Relaxed structures from a DFT study of In on Al's site at the Al core of the 30° Shockley partial in AlAs (F-43m)

They can include metastable forms and reference structures, such as a clean host or a free molecule. Learned potentials proposed many of the starting structures, and made any amorphous part.

The defect in the dipole's cell (Al287As288In, charge -2), relaxed in r2SCAN:
576
Lattice="21.4726 -19.6914 0.9582 20.3661 19.6914 -0.876 0 0 16.0645" pbc="T T T"
As 12.512 9.414 -0.384
Al 14.85 10.223 -0.257
Al 28.774 10.254 -0.306
As 17.218 6.136 -0.212
As 24.19 6.134 -0.176
Al 19.54 6.95 -0.176
Al 26.501 6.954 -0.229
As 19.518 9.409 -0.187
As 26.471 9.408 -0.229
Al 21.839 10.229 -0.179
As 14.877 12.689 -0.23
Al 17.211 13.508 -0.151
Al 24.163 13.514 -0.167
Al 24.258 3.678 -0.122
As 21.845 12.687 -0.14
As 17.272 15.968 -0.058
As 24.197 15.97 -0.087
Al 15.184 0.398 0.019
Al 19.607 16.803 -0.032
As 12.923 -0.441 0.057
Al 26.894 -2.863 0.214
As 31.547 -3.652 0.336
Al 12.979 -2.897 0.258
Al 10.743 -6.252 0.469
Al 31.644 -6.118 0.459
As 10.738 -3.843 0.475
As 8.407 -7.001 0.606
Al 6.143 -2.871 0.738
In 34.023 -2.82 0.824
As 6.215 -0.408 0.919
Al 3.959 0.426 0.973
As 41.252 -0.424 1.08
Al 38.964 0.413 1.141
As 4.238 2.882 1.217
As 34.218 -0.238 1.25
Al 6.608 3.665 1.294
As 6.656 6.137 1.379
Al 34.546 3.753 1.486
As 34.587 6.2 1.52
Al 9.003 6.925 1.544
As 32.227 3.053 1.647
Al 11.346 10.262 1.601
As 11.43 2.807 1.654
As 13.705 6.13 1.7
Al 29.955 7.017 1.662
As 29.94 9.458 1.682
Al 13.749 3.662 1.771
Al 27.723 3.685 1.829
As 20.711 6.133 1.839
As 27.664 6.145 1.773
Al 16.035 6.945 1.782
Al 23.026 6.951 1.832
As 16.024 9.408 1.762
As 22.997 9.407 1.825
Al 18.351 10.227 1.819
Al 25.312 10.226 1.788
As 25.306 12.678 1.825
As 30.082 -0.428 1.914
As 18.462 2.86 1.88
As 25.421 2.859 1.891
Al 20.775 3.676 1.896
As 18.368 12.688 1.858
Al 20.694 13.512 1.878
Al 23.07 16.809 1.944
As 9.537 -0.6 2.03
As 23.256 -0.422 2.032
Al 11.716 0.369 2.029
Al 18.611 0.405 2.03
Al 25.559 0.403 2
As 20.745 15.971 1.966
As 16.32 -0.418 2.06
As 18.751 -16.814 2.216
Al 21.07 -15.987 2.179
Al 21.136 -6.149 2.246
As 21.076 -3.692 2.172
Al 16.429 -2.873 2.191
Al 23.39 -2.876 2.176
As 21.142 -13.525 2.252
Al 16.528 -12.685 2.312
Al 23.467 -12.708 2.26
As 16.532 -10.232 2.333
As 23.488 -10.246 2.283
Al 18.845 -9.419 2.286
Al 25.817 -9.436 2.326
As 18.822 -6.963 2.264
As 25.806 -6.973 2.293
Al 14.181 -6.158 2.336
As 14.136 -3.705 2.273
As 28.069 -3.692 2.271
Al 30.386 -2.834 2.307
Al 32.192 0.708 2.321
Al 28.133 -6.152 2.361
As 30.495 -10.282 2.46
Al 11.899 -9.451 2.458
As 11.889 -7.014 2.478
As 32.838 -6.945 2.504
Al 9.566 -2.965 2.462
Al 7.249 -6.189 2.631
Al 35.192 -6.184 2.741
As 7.257 -3.751 2.706
As 35.306 -3.741 2.926
Al 37.627 -2.889 2.939
Al 7.521 0.384 2.911
As 2.826 -0.418 2.975
Al 0.544 0.418 3.036
As 37.815 -0.43 3.132
Al 35.527 0.402 3.247
As 7.805 2.83 3.303
As 35.668 2.877 3.463
Al 33.433 7.006 3.546
Al 10.182 3.583 3.598
As 10.179 6.075 3.581
As 12.514 9.414 3.633
Al 31.137 3.844 3.69
As 31.1 6.273 3.673
Al 12.507 6.933 3.684
Al 28.782 10.254 3.708
As 14.953 2.853 3.816
As 28.887 2.862 3.827
As 17.216 6.132 3.804
As 24.193 6.136 3.838
Al 19.539 6.948 3.84
Al 26.504 6.962 3.785
As 19.519 9.408 3.828
As 26.474 9.416 3.785
Al 14.852 10.217 3.765
Al 21.84 10.229 3.837
As 14.879 12.679 3.8
Al 24.169 13.515 3.848
As 21.948 2.857 3.913
Al 17.274 3.672 3.87
Al 24.254 3.679 3.891
As 21.85 12.688 3.875
Al 17.21 13.506 3.872
As 24.212 15.974 3.928
As 19.791 -0.419 4.042
As 26.689 -0.42 4.041
Al 15.125 0.398 4.045
Al 22.087 0.402 4.027
Al 28.993 0.384 3.96
As 17.285 15.966 3.984
Al 19.612 16.804 3.996
As 12.835 -0.435 4.101
As 22.218 -16.81 4.179
Al 17.605 -15.985 4.241
Al 24.556 -15.986 4.188
As 17.602 -3.694 4.201
As 24.564 -3.698 4.209
Al 19.904 -2.874 4.17
Al 26.881 -2.868 4.246
As 17.672 -13.522 4.305
As 24.627 -13.522 4.269
Al 19.987 -12.703 4.267
Al 26.967 -12.717 4.335
As 20.002 -10.243 4.291
As 26.996 -10.246 4.346
Al 22.322 -9.427 4.287
As 15.351 -6.969 4.335
As 22.305 -6.968 4.263
Al 24.628 -6.155 4.287
Al 17.657 -6.148 4.272
Al 12.962 -2.888 4.276
As 13.068 -10.246 4.445
Al 15.373 -9.42 4.351
Al 29.332 -9.429 4.445
As 29.344 -6.948 4.391
As 31.707 -3.587 4.368
Al 10.718 -6.181 4.486
Al 31.674 -6.078 4.479
As 10.684 -3.737 4.492
As 8.405 -6.994 4.621
Al 6.168 -2.883 4.751
Al 34.085 -2.85 4.86
As 6.315 -0.421 4.902
Al 32.271 0.68 4.905
Al 4.029 0.417 4.974
As 41.217 -0.422 5.11
Al 38.924 0.412 5.178
As 4.252 2.878 5.229
As 34.408 -0.436 5.27
Al 6.616 3.668 5.301
As 6.66 6.14 5.389
Al 34.566 3.765 5.491
As 34.594 6.209 5.536
Al 9.006 6.927 5.558
Al 11.346 10.263 5.616
As 11.411 2.802 5.673
As 32.277 3.011 5.665
As 13.7 6.122 5.717
Al 29.948 7.03 5.698
As 29.937 9.468 5.707
Al 13.74 3.652 5.791
Al 27.713 3.69 5.819
As 27.659 6.15 5.787
Al 16.032 6.937 5.8
Al 23.028 6.95 5.846
As 16.027 9.398 5.78
As 22.998 9.405 5.84
Al 18.353 10.221 5.835
Al 25.313 10.224 5.805
As 25.305 12.676 5.843
As 18.465 2.859 5.895
As 25.412 2.861 5.904
Al 20.778 3.675 5.912
As 20.712 6.133 5.854
As 18.374 12.681 5.873
Al 20.699 13.509 5.893
As 30.268 -0.363 5.961
Al 18.62 0.405 6.032
Al 25.527 0.404 6.028
As 20.759 15.968 5.982
Al 23.079 16.811 5.957
As 16.331 -0.42 6.05
As 23.233 -0.424 6.056
Al 11.641 0.368 6.098
As 18.745 -16.815 6.235
Al 21.066 -15.987 6.197
As 21.072 -3.693 6.193
Al 16.429 -2.875 6.199
Al 23.384 -2.877 6.197
As 21.14 -13.524 6.268
Al 16.534 -12.682 6.328
Al 23.466 -12.703 6.277
As 23.493 -10.24 6.298
Al 18.846 -9.418 6.303
Al 25.823 -9.427 6.343
As 18.821 -6.963 6.283
As 25.819 -6.962 6.308
Al 14.182 -6.16 6.346
Al 21.135 -6.149 6.264
As 14.137 -3.709 6.277
As 28.12 -3.668 6.275
Al 30.449 -2.795 6.307
As 16.534 -10.23 6.352
Al 28.149 -6.134 6.375
As 30.497 -10.28 6.476
Al 11.898 -9.45 6.461
As 11.889 -7.014 6.463
As 32.837 -6.945 6.522
Al 9.561 -2.972 6.565
Al 7.249 -6.193 6.652
As 7.251 -3.755 6.736
Al 35.182 -6.163 6.753
As 35.231 -3.699 6.873
Al 37.584 -2.879 6.947
As 9.587 -0.591 6.904
As 2.845 -0.414 6.962
Al 0.561 0.419 7.031
Al 7.421 0.404 6.976
As 37.758 -0.419 7.181
Al 35.46 0.435 7.312
As 7.785 2.844 7.322
As 35.661 2.893 7.482
Al 10.173 3.58 7.621
As 10.175 6.074 7.598
Al 33.428 7.002 7.562
As 12.513 9.414 7.648
Al 31.118 3.767 7.676
As 31.11 6.215 7.677
Al 12.505 6.933 7.7
Al 28.773 10.256 7.728
As 14.961 2.852 7.83
As 28.852 2.885 7.832
As 17.221 6.131 7.82
Al 26.5 6.955 7.804
As 19.521 9.406 7.845
As 26.47 9.409 7.804
Al 14.851 10.221 7.773
As 14.88 12.686 7.8
Al 29.022 0.436 7.913
As 21.948 2.857 7.932
Al 17.278 3.673 7.884
Al 24.256 3.679 7.91
As 24.189 6.135 7.856
Al 19.542 6.948 7.856
Al 21.842 10.227 7.853
As 21.849 12.685 7.892
Al 17.213 13.505 7.881
Al 24.166 13.513 7.865
As 24.203 15.97 7.945
As 26.722 -0.412 8.028
As 17.279 15.965 7.975
Al 19.612 16.803 8.001
As 12.923 -0.442 8.09
As 19.773 -0.418 8.064
Al 15.183 0.397 8.052
Al 22.073 0.401 8.05
As 22.223 -16.81 8.191
Al 24.56 -15.987 8.2
As 17.591 -3.693 8.218
As 24.58 -3.692 8.219
Al 19.895 -2.873 8.187
Al 26.904 -2.862 8.247
Al 17.605 -15.987 8.262
As 17.671 -13.524 8.323
As 24.629 -13.523 8.281
Al 19.986 -12.704 8.285
Al 26.969 -12.722 8.349
As 20.005 -10.243 8.307
Al 22.325 -9.426 8.303
As 22.31 -6.966 8.277
Al 24.633 -6.151 8.3
Al 17.65 -6.148 8.289
Al 12.978 -2.897 8.29
As 26.996 -10.25 8.362
Al 15.366 -9.422 8.368
As 15.343 -6.969 8.353
As 29.341 -6.952 8.408
As 31.69 -3.597 8.392
As 13.056 -10.243 8.461
Al 29.331 -9.431 8.46
Al 10.743 -6.251 8.501
Al 31.67 -6.083 8.497
As 10.737 -3.842 8.507
As 8.407 -6.999 8.639
Al 6.147 -2.871 8.771
Al 34.046 -2.821 8.859
As 6.217 -0.408 8.952
Al 3.961 0.427 9.006
As 41.251 -0.424 9.113
Al 38.961 0.41 9.173
As 4.239 2.883 9.249
As 34.207 -0.377 9.268
Al 6.609 3.665 9.326
As 6.657 6.138 9.411
Al 34.543 3.748 9.518
As 34.585 6.196 9.552
Al 9.003 6.926 9.575
Al 11.346 10.26 9.633
As 11.43 2.807 9.685
As 32.234 3.022 9.674
As 13.705 6.128 9.731
Al 29.954 7.016 9.697
As 29.939 9.457 9.716
Al 13.749 3.661 9.803
As 27.662 6.146 9.805
Al 16.036 6.94 9.813
As 16.028 9.401 9.788
Al 25.312 10.226 9.821
As 30.076 -0.429 9.948
As 18.461 2.859 9.913
As 25.419 2.86 9.923
Al 20.774 3.676 9.929
Al 27.721 3.686 9.861
As 20.711 6.133 9.872
Al 23.026 6.95 9.865
As 22.997 9.406 9.858
Al 18.354 10.224 9.85
As 18.373 12.684 9.888
As 25.306 12.678 9.858
Al 20.697 13.509 9.909
Al 25.556 0.404 10.03
As 20.754 15.968 9.994
Al 23.076 16.809 9.975
As 9.537 -0.6 10.063
As 16.32 -0.418 10.092
As 23.254 -0.422 10.063
Al 11.716 0.369 10.061
Al 18.611 0.405 10.062
As 18.753 -16.817 10.249
Al 21.071 -15.987 10.211
As 21.074 -3.693 10.203
Al 16.428 -2.873 10.223
Al 23.387 -2.876 10.204
As 21.142 -13.526 10.284
Al 16.527 -12.689 10.344
Al 23.467 -12.708 10.292
As 23.49 -10.245 10.314
Al 18.844 -9.421 10.317
As 18.821 -6.965 10.295
As 25.81 -6.971 10.324
Al 21.135 -6.149 10.277
As 14.136 -3.705 10.306
As 28.093 -3.69 10.294
Al 30.416 -2.832 10.327
Al 32.208 0.669 10.338
As 16.531 -10.235 10.365
Al 25.819 -9.434 10.358
Al 14.18 -6.158 10.368
Al 28.138 -6.149 10.391
As 30.496 -10.281 10.492
Al 11.898 -9.45 10.49
As 11.888 -7.013 10.511
As 32.839 -6.949 10.537
Al 9.566 -2.964 10.495
Al 7.249 -6.188 10.664
As 7.258 -3.75 10.739
Al 35.185 -6.166 10.754
As 35.244 -3.703 10.832
Al 37.599 -2.889 10.946
Al 7.522 0.384 10.944
As 2.826 -0.418 11.007
Al 0.544 0.418 11.067
As 37.807 -0.433 11.161
Al 35.507 0.368 11.264
As 7.805 2.83 11.335
As 35.661 2.851 11.485
Al 10.182 3.582 11.63
As 10.179 6.074 11.612
Al 33.43 7.005 11.576
Al 31.142 3.827 11.715
As 31.101 6.259 11.701
Al 12.507 6.931 11.715
As 12.514 9.411 11.663
Al 28.781 10.255 11.74
As 14.953 2.853 11.848
As 17.216 6.132 11.838
Al 26.503 6.962 11.818
As 26.473 9.416 11.819
Al 14.853 10.215 11.783
As 14.881 12.675 11.803
As 21.948 2.857 11.946
As 28.885 2.861 11.857
Al 17.274 3.672 11.903
Al 24.254 3.679 11.924
As 24.192 6.136 11.871
Al 19.539 6.948 11.873
As 19.519 9.408 11.862
Al 21.84 10.229 11.87
As 21.85 12.688 11.908
Al 17.211 13.505 11.897
Al 24.169 13.515 11.881
Al 28.986 0.384 11.991
As 17.283 15.966 11.985
As 24.212 15.974 11.961
Al 19.611 16.803 12.013
As 12.835 -0.435 12.133
As 19.79 -0.419 12.074
As 26.684 -0.422 12.07
Al 15.125 0.398 12.078
Al 22.086 0.401 12.059
As 22.219 -16.81 12.211
Al 24.556 -15.987 12.221
As 17.601 -3.695 12.233
As 24.561 -3.7 12.233
Al 19.904 -2.874 12.201
Al 17.597 -15.997 12.271
As 17.667 -13.531 12.337
As 24.627 -13.523 12.301
Al 19.983 -12.708 12.299
As 20 -10.246 12.323
Al 22.32 -9.43 12.319
As 22.303 -6.97 12.293
Al 24.625 -6.158 12.316
Al 17.656 -6.149 12.303
Al 12.962 -2.887 12.309
Al 26.877 -2.871 12.261
Al 26.967 -12.718 12.367
As 26.995 -10.248 12.378
Al 15.372 -9.421 12.383
As 15.351 -6.97 12.367
As 29.343 -6.951 12.423
As 31.7 -3.591 12.401
As 13.067 -10.247 12.476
Al 29.332 -9.432 12.478
Al 10.718 -6.181 12.52
Al 31.673 -6.083 12.51
As 10.684 -3.737 12.526
As 8.405 -6.994 12.654
Al 6.168 -2.883 12.784
Al 34.084 -2.854 12.832
As 6.315 -0.421 12.935
Al 32.274 0.666 12.927
Al 4.029 0.416 13.006
As 41.214 -0.423 13.138
Al 38.919 0.41 13.208
As 34.408 -0.45 13.309
As 4.251 2.877 13.261
Al 6.615 3.666 13.333
As 6.659 6.137 13.421
Al 34.564 3.761 13.51
As 34.592 6.206 13.563
Al 9.005 6.923 13.59
Al 11.345 10.257 13.647
As 11.411 2.802 13.705
As 32.277 2.996 13.695
As 13.7 6.123 13.75
Al 29.949 7.026 13.724
As 29.938 9.465 13.737
Al 13.74 3.652 13.824
Al 27.713 3.689 13.85
As 27.659 6.149 13.818
Al 16.031 6.942 13.831
As 16.022 9.405 13.808
Al 25.312 10.225 13.838
As 18.465 2.86 13.928
As 25.412 2.86 13.936
Al 20.778 3.676 13.945
As 20.712 6.133 13.887
Al 23.028 6.95 13.879
As 22.997 9.406 13.874
Al 18.35 10.224 13.867
As 18.37 12.684 13.904
As 25.304 12.676 13.876
Al 20.695 13.511 13.924
As 30.263 -0.366 13.988
As 20.75 15.97 14.009
Al 23.073 16.81 13.988
As 16.332 -0.42 14.083
As 23.233 -0.425 14.088
Al 11.641 0.368 14.13
Al 18.62 0.405 14.065
Al 25.526 0.402 14.06
Al 21.064 -15.988 14.227
As 21.072 -3.694 14.223
Al 16.43 -2.875 14.232
Al 23.384 -2.879 14.225
As 18.743 -16.817 14.264
As 21.138 -13.526 14.3
Al 23.464 -12.706 14.309
As 23.489 -10.243 14.33
Al 18.845 -9.419 14.335
As 18.821 -6.964 14.314
As 25.811 -6.968 14.339
Al 21.134 -6.15 14.295
As 14.138 -3.709 14.31
As 28.087 -3.677 14.295
Al 30.403 -2.802 14.313
Al 16.532 -12.684 14.358
As 16.533 -10.231 14.383
Al 25.819 -9.432 14.374
Al 14.183 -6.16 14.378
Al 28.14 -6.142 14.403
As 30.494 -10.285 14.508
Al 11.898 -9.451 14.493
As 11.889 -7.015 14.495
As 32.836 -6.954 14.552
Al 9.56 -2.973 14.598
Al 7.248 -6.193 14.685
Al 35.191 -6.194 14.763
As 7.25 -3.755 14.77
As 35.288 -3.75 14.779
As 9.586 -0.591 14.938
Al 37.603 -2.883 14.956
As 2.843 -0.415 14.993
Al 7.421 0.403 15.009
Al 0.559 0.417 15.061
As 37.759 -0.422 15.213
Al 35.473 0.463 15.332
As 7.785 2.843 15.355
As 35.668 2.916 15.505
As 10.175 6.074 15.631
Al 33.429 7 15.592
Al 10.173 3.58 15.654
Al 31.116 3.769 15.703
As 31.11 6.216 15.704
Al 12.504 6.933 15.733
Al 29.022 0.433 15.944
As 14.961 2.853 15.863
As 28.852 2.883 15.864
Al 17.277 3.677 15.917
As 21.949 2.856 15.965
As 19.774 -0.418 16.096
As 26.722 -0.413 16.06
Al 22.074 0.4 16.083
As 22.22 -16.812 16.222
Al 24.558 -15.99 16.232
Al 19.898 -2.873 16.219
Al 17.612 -15.977 16.29
As 24.625 -13.527 16.313
Al 19.988 -12.701 16.317
As 20.005 -10.241 16.339
Al 22.324 -9.426 16.336
As 22.308 -6.966 16.31
Al 24.631 -6.152 16.333
Al 17.651 -6.148 16.321
As 17.593 -3.693 16.25
As 24.574 -3.693 16.251
As 17.673 -13.516 16.355
Al 26.965 -12.729 16.381
As 26.987 -10.26 16.394
Al 15.366 -9.422 16.399
As 15.343 -6.969 16.385
As 29.318 -6.974 16.439
As 13.057 -10.244 16.492
Al 29.32 -9.447 16.493
